Calculated properties

We ran B2GP-PLYP-D3(BJ)//ωB97X-D3(BJ) on gaseous Sb(SiMe3)2 (name: bis(trimethylsilyl)antimony) (remark: not checked against measurements; spin-contaminated) and found that its VIE is 7.45 eV.
We ran r2SCAN-D4//ωB97X-D3(BJ) on gaseous AlMe2(OAc) (name: (acetato)dimethylaluminium) (remark: not checked against measurements) and found that its VIE is 9.32 eV and its IP_ad is 8.59 eV.